Within r2SCAN, an O vacancy (VO) in cubic indium oxide (charge 0) (remark: this charge is never the stable one in HSE06; the vacancy's electrons may be shared out unevenly) is found to have a ⟨q_Bader⟩ over 4 O atoms at 3.3 Å from the defect centre of -1.28 e, a ⟨q_Bader⟩ over 2 O atoms at 3.6 Å from the defect centre of -1.28 e and a net Bader charge of one oxygen atom located 3.8 Å from the centre of the defect of -1.29 e.

An Y–vacancy defect pair (YAl–VAl) in aluminum nitride (AlN) (net spin 1 μB at charge -2 and 0 μB at charge -3, in a metastable form at charge -2) was studied in HISS + one-dimensional multiphonon theory with HSE06 coupling (remark: from an extrapolated curve; other routes probably dominate; such values missed their lab check badly, and real capture can be far faster), where its direct nonradiative multiphonon hole capture cross section at room temperature, initial charge state -3 equals 9.4e-24 cm².

wurtzite Al0.75Sc0.25N carrying Ti on the cation sublattice at 8.33% site occupancy and C on the anion sublattice at 8.33% site occupancy (stress-free, one quasi-random Al32Sc12Ti4C4N44 cell) was studied in LDA, where its open-circuit LA velocity along c, v_L^D equals 8.61 km/s.

Within HSE06 on r²SCAN geometries, a Zn atom (bonded to 3 O; to 4 O without the defect; 1.77 Å from the defect) at an O vacancy (charge 0; the missing O was bonded to 2 In, 1 Ga and 1 Zn; nearest metals Zn at 1.8 Å, In at 1.8 Å, Ga at 2.3 Å, In at 2.6 Å and Zn at 3.3 Å) in amorphous multicomponent oxide with In, Ga and Zn cations in a mole ratio of 1:3:6 (remark: such values missed their lab check; a learned potential made the glass; it may ionize in a larger cell) is found to have a ⁶⁷Zn quadrupolar coupling constant C_Q of 34.6 MHz.

PdF3 (R-3c) was studied in rev-vdW-DF2 (remark: not checked against measurements; counts from a falsely ferromagnetic state of an element; open d shells are described poorly without a U), where its free energy of formation at 200 °C from solid palladium and F2 gas at 1 bar, with harmonic phonons equals -1.015 eV/atom, its free energy of formation at 300 °C from solid palladium and F2 gas at 1 bar, with harmonic phonons equals -0.957 eV/atom and its free energy of formation at 400 °C from solid palladium and F2 gas at 1 bar, with harmonic phonons equals -0.900 eV/atom.

the reaction Cu(iPr-amd)* + O* → Cu* + CH3CH(CH3)NC(CH3)(O)NCH(CH3)CH3* on Cu(111) (iPr-amd: N,N'-diisopropylacetamidinate) was studied in RPBE//rev-vdW-DF2 (remark: this method puts whole depositions too far uphill), where its reaction energy at infinite separation of the adsorbed species equals 1.98 eV.

the coherent interface of Cu(111) with Ru(0001) (matched at 1:1 surface cells, rotated by 0°, Ru strained by -6.5% and -6.5%) was studied in RPBE (remark: the same calculation in r2SCAN missed its lab check; an idealized interface; the partner is strained, as a thick film wouldn't be; a lower structure may exist; the partner has distorted; its electronic or magnetic state is unsure), where its work of adhesion, W_ad equals 2.84 J/m².

Within HSE06, (Ca, Nb)-codoped w-GaN with Ca on 4.17% and Nb on 2.08% of cation sites (stress-free, one quasi-random Ga45Ca2NbN48 cell, single domain) (remark: not checked against measurements) is found to have a C11 of 337 GPa, a C12 of 130 GPa, a C13 of 102 GPa, a C33 of 355 GPa and a C44 of 91 GPa.

Substitutional P on the O site (PO) in magnesium oxide (MgO) (net spin 0 μB at charge +3 and 1 μB at charge +2) was studied in r2SCAN (remark: it has rearranged away from the named sites; one charge is never the lowest (negative U); this method missed its lab check), where its (+3/+2) level relative to the valence band maximum equals 1.45 eV and its (+3/+2) level's depth below the conduction band minimum equals 4.24 eV.

Within rev-vdW-DF2//r²SCAN+rVV10, atomic O adsorbed on α-cristobalite SiO2(101) with 4.9 Cl per nm² (coverage 0.61 per nm²) (remark: not checked against measurements; at best metastable, as a reacted form is lower in r2SCAN+rVV10; a bond of the surface opens) is found to have an adsorption energy (negative if bound) of -1.28 eV and an adsorption energy relative to ½ O2 of 1.80 eV.

Within r²SCAN + Landauer transport, an C atom in an interstitial site of the asymmetric 70° (10 -6 -4 1)/(8 -6 -2 -9) GB in hcp Ru (site ranked 79 of 94 from the most stable by a learned potential, 0.99 solute atoms per nm²) (remark: this method missed its lab check on pure metals' clean boundaries) is found to have an increase in resistance-area product over the clean boundary of 0.049 fΩ m², an area-normalized resistance of 0.809 fΩ m², a mean electron reflectance with the (10 -6 -4 1) grain as the incident side of 53.3 %, a mean electron reflectance with the (8 -6 -2 -9) grain as the incident side of 58.9 % and a specific Landauer conductance (per unit area) of 0.6933 ×10¹⁵ S/m².

The reaction CH3Cl(g) → CH3* + Cl* (dissociative adsorption) at two neighbouring top atoms (bare Si and bare Si) on 4H-SiC (0001) surface with the remaining sites H-covered (0.98 nm² cell) was studied in HSE06-D3(BJ)//r²SCAN+rVV10 (remark: r2SCAN+rVV10 missed its lab check on barriers; a spin crossing wasn't calculated; its electronic state is in doubt), where its relative energy of the transition state (zero = separated reactants) equals -0.10 eV.

A N–N defect pair (NO–NO) in corundum (alumina) (charge +2, spin 1, about C1 symmetry, nucleus: Al with 5 O at 1.79 to 1.98 Å and 1 N at 2.25 Å, 2.25 Å from the atom with the most spin) was studied in PBEsol on HSE06 geometries, where its e²qQ/h of ²⁷Al equals 4.21 MHz and its N↑ − N↓ in the atom's Voronoi cell equals 0.029 electrons.

the process e⁻ + ZrO(OH) → ZrO⁻ + OH (DEA, gas phase) was studied in ωB97M-V//ωB97X-D3(BJ) (remark: not checked against measurements), where its thermodynamic threshold energy at 0 K equals 3.98 eV.

Within scalar-relativistic MP2, the chlorine–technetium neutral-atom pair in isolation (lowest electronic state found, head-on collision, by centre-of-mass energy) (remark: not checked against measurements) is found to have a distance of closest approach r_0 at E = 1 eV of 1.693 Å, a distance of closest approach r_0 at E = 3 eV of 1.630 Å, a distance of closest approach r_0 at E = 10 eV of 1.485 Å, a distance of closest approach r_0 at E = 30 eV of 1.273 Å, a distance of closest approach r_0 at E = 100 eV of 1.019 Å and a distance of closest approach r_0 at E = 300 eV of 0.795 Å.

Within B3LYP-D4/C-PCM, the first intermediate in the aqueous cleavage of the Si-N bond of Si(NH2)2F-NHSiH3 (a cluster model of silicon nitride) by water (helped by NH4⁺) (3 further explicit waters, etchant at 1 mol/L, associative path; at this point: adduct) is found to have a r(Si–N_leaving) of 1.732 Å, an internuclear separation R(Si–O) of the new bond of 1.962 Å and an angle of the new bond relative to the bond to the leaving group of 88 °.

Within r²SCAN+rVV10, a free-standing (100) film of 6 cation layers cut from monoclinic (P21/c) ZrO2 (at -3% biaxial strain, bare) (remark: not checked against measurements; the k-mesh can miss a band edge) is found to have an EA (bulk band edge, mean of both faces) of 3.28 eV.

Within harmonic transition-state theory on optB88-vdW//rev-vdW-DF2, the reaction Ta((CH3)3CN)(N(CH3)2)3(NH2)* → Ta((CH3)3CN)(N(CH3)2)3(NH)* + H* on N-terminated ε-TaN(10-11) (remark: the same calculation in rev-vdW-DF2 missed its lab check on barriers) is found to have a log10(k_f/s⁻¹) at 200 °C of 6.5, a log10(k_f/s⁻¹) at 300 °C of 7.7, a log10(k_f/s⁻¹) at 400 °C of 8.5 and a log10 of the reverse rate constant in s⁻¹ at 300 °C, per site at unit coverages of -4.0.

the gas-phase dissociative ionization e⁻ + SiH2(C2H4) → SiH2⁺ + C2H4 + 2 e⁻ was studied in PBE0-D3(BJ)//ωB97X-D3(BJ) (remark: not checked against measurements), where its thermodynamic threshold energy at 0 K equals 11.09 eV.

Interstitial Ta in wurtzite InN (P63mc) was studied in HSE06 + a hydrogenic model with r²SCAN's band mass (remark: an unsure finite-size correction; a lower state may be missing; spin-orbit coupling matters here, and is left out; less sure for a partly filled d or f shell; this method missed its lab check), where its (+1/0) level relative to the valence band maximum equals 0.68 eV and its (+1/0) level's depth below the conduction band minimum equals 0.00 eV.

Within r²SCAN-D4//PBE0-D3(BJ), the gas-phase reaction LaCp2(OiPr) → LaCp2 + OiPr (remark: not checked against measurements) is found to have a BDE at 298 K of 452.6 kJ mol⁻¹.

(Ca, Hf)-codoped w-GaN with Ca on 25% and Hf on 25% of cation sites (stress-free, one quasi-random Ga24Ca12Hf12N48 cell) was studied in r²SCAN+rVV10 (remark: not checked against measurements), where its electromechanical coupling factor kt² equals 17.0 %.

H-decorated Σ5 (210)[001] symmetric tilt GB in face-centred cubic Rh (interstitial, 1.24 solute atoms per nm²) was studied in r²SCAN + Landauer transport (remark: this method missed its lab check on pure metals' clean boundaries; may not be converged), where its increase in resistance-area product over the clean boundary equals -0.001 fΩ m², its area-normalized resistance equals 0.308 fΩ m², its ⟨R⟩, average electron reflection probability equals 42.0 % and its specific Landauer conductance (per unit area) equals 1.366 ×10¹⁵ S/m².

Within r²SCAN+rVV10, wurtzite Al0.75Sc0.25N with Si on 8.33% of the cation sites and C on 8.33% of the anion sites (stress-free, one quasi-random Al32Sc12Si4C4N44 cell) is found to have a crystal volume per cation-sublattice site of 22.40 Å³, a c/a axial ratio of 1.544 and a mean wurtzite internal parameter u of 0.3929.